crystal, symmetry, system, theory, remark, result, experiment
tetragonal SrRhPdP2 (strontium rhodium palladium phosphide), "I-4m2, #119", "substitutional indium on the palladium site, 1 in 5", MACE-MPA-0 (machine-learned potential), -, energy of substitution 1.6 eV, -
trigonal La3Bi2S (lanthanum bismuth sulfide), "P-3m1, #164", "(11-20) slab, 6.7 Å film", HISS, -, WF 3.3 eV, -
trigonal TiMo2Se6 (titanium molybdenum selenide), "P3m1, #156", "substitutional arsenic on the selenium site (site 6 of 6), 1 in 24", r2SCAN+rVV10, -, energy of substitution 1.5 eV, -
trigonal GaAl3B2As6, "P3m1, #156", -, HSE06, -, theoretical largest spacing between adjacent energy levels near the Fermi level 0.962 eV; theoretical energy of the lowest unoccupied state relative to the highest occupied state 0.962 eV, -
hexagonal Ta4ZnC2P, "P-6m2, #187", "substitutional indium on the zinc site, 1 in 4", r2SCAN+rVV10, -, DOS within ~0.4 eV of EF 0.318 states/eV per atom, -
monoclinic Mg2TaN3 (magnesium tantalum nitride), "C2/m, #12", "(010) slab, 4.6 Å film", optPBE-vdW, -, WF 4.8 eV, -
monoclinic La2YIn3Te6 (lanthanum yttrium indium telluride), "C2/m, #12", "(010) slab, 13.3 Å film", BEEF-vdW, -, VBM depth below vacuum 4.0 eV, -
(100) orthorhombic intermetallic AgCu5 surface, "Cmmm, #65", 10.9 Å film, EAM (force field), -, surface energy γ 1.2 J m-2, -
rhombohedral V3Mo3Sb2 (vanadium molybdenum antimonide), "R32, #155", "(10-10) slab, 4.1 Å film", HSE06, doubtful: it includes the strain energy of another functional's geometry, surface energy γ 1.9 J m-2, -
Cr2RhN, R3m, "(11-20) surface, 5.4 Å film", r2SCAN, doubtful, ⟨dNN⟩ 1.979 Å; distance between the top and bottom atomic planes of the slab 4.372 Å; minimum nearest-neighbour distance 1.792 Å, -
cubic nickel antimonide sulfide (NiSbS), "P2_13, #198", "(001) slab, 11.7 Å film", LDA, doubtful: it includes the strain energy of another functional's geometry, surface energy γ 0.8 J m-2, -
tetragonal intermetallic MnAgZn, "P4/nmm, #129", -, PBEsol, -, a-axis lattice constant 2.779 Å; length of lattice vector c 10.44 Å; mass per unit volume 9.398 g/cc; ⟨dNN⟩ 2.532 Å; minimum nearest-neighbour distance 2.277 Å, -
B20 NiSi, P213, "Li substituting for Ni, 1 in 16", mBEEF, doubtful: it includes the strain energy of another functional's geometry, energy of substitution 1.2 eV, -
monoclinic RbK3Ag2Sb2 (rubidium potassium silver antimonide), "Pm, #6", "neutral potassium vacancy (site 3 of 3), 32-atom cell, from the pure elements", r2SCAN, -, formation enthalpy 1.8 eV, -
rhombohedral barium metastannate (BaSnO3), "R-3, #148", "(11-20) slab, 11.4 Å film", r2SCAN, -, CBM depth below vacuum 2.7 eV, BaSnO3 (Pm-3m): electron affinity 3.91 eV
triclinic NaPSe3, "P-1, #2", -, PBEsol, -, average volume per atom 25 Å^3/atom, -
orthorhombic ZnGaNS, "Pmc2_1, #26", -, HSE06, -, average volume per atom 15 Å^3/atom, -
orthorhombic SrAu2SnSe4 (strontium gold tin selenide), "I222, #23", "(010) slab, 7.9 Å film", r2SCAN, -, CBM depth below vacuum 4.2 eV, -
hexagonal KAs4O6Br, "P6/mmm, #191", "neutral arsenic vacancy, 36-atom cell", HSE06, -, theoretical largest spacing between adjacent energy levels near the Fermi level 3.169 eV; maximum spin magnetic moment on a single atom 0.292 μ_B, -
AgIn2Te3I, Cm, -, HSE06, -, theoretical largest spacing between adjacent energy levels near the Fermi level 1.315 eV; theoretical energy of the lowest unoccupied state relative to the highest occupied state 1.315 eV, -
cubic SnPtGe (tin platinum germanide), "F-43m, #216", "substitutional aluminum on the germanium site, 1 in 8", HSE06, doubtful, DOS within ~0.4 eV of EF 0.259 states/eV per atom, -
monoclinic ScCr2Te4 (scandium chromium telluride), "C2/m, #12", -, HSE12s, -, DOS within ~0.2 eV of EF 0.153 states/eV per atom; spin polarization ratio near the Fermi energy 99.99 %; maximum spin magnetic moment on a single atom 3.742 μ_B, -
(110) tetragonal intermetallic Cr5Ir surface, "P4/mmm, #123", 4.0 Å film, r2SCAN, doubtful: it includes the strain energy of another functional's geometry, surface energy γ 2.5 J m-2, -
monoclinic Ga3Al3Sb2PAs3, "Cm, #8", -, PBEsol, -, average volume per atom 24 Å^3/atom, -
(100) tetragonal Cs2SnCl4Br2 surface, "I4/mmm, #139", 11.3 Å film, HSE06, -, VBM depth below vacuum 7.7 eV, -
AuCuZn2, Pmmn, "Mn substituting for Cu, 1 in 8", r2SCAN+rVV10, -, DOS within ~0.4 eV of EF 0.279 states/eV per atom; spin polarization ratio near the Fermi energy -4.44 %; cell spin magnetic moment 3.951 μ_B; maximum spin magnetic moment on a single atom 4.073 μ_B, -
Zr4Mo4Si3Ge, Pm, -, PBEsol, -, longitudinal acoustic velocity (polycrystalline average) 6.591 km s⁻¹; polycrystalline shear wave velocity 3.705 km s⁻¹; θD^el 480.7 K, -
tetragonal HfTi3P2 (hafnium titanium phosphide), "I4mm, #107", "(100) slab, 3.6 Å film", r2SCAN+SOC, -, WF 3.6 eV, -
Rh2CuAl8, C2/m, -, r2SCAN, -, a-axis lattice constant 6.953 Å; b lattice parameter 13.53 Å; length of lattice vector c 4.709 Å, -
Ag4Al3GaS8, C2, -, r2SCAN, -, average volume per atom 21 Å^3/atom, -
orthorhombic Hf2WIrO8 (hafnium tungsten iridium oxide), "Cmm2, #35", "(010) slab, 10.2 Å film", LDA, doubtful: it includes the strain energy of another functional's geometry, surface energy γ 1.0 J m-2, -
orthorhombic CdHg2Zn2Se5 (cadmium mercury zinc selenide), "Imm2, #44", "(100) slab, 8.3 Å film", r2SCAN+rVV10, -, VBM depth below vacuum 5.6 eV, -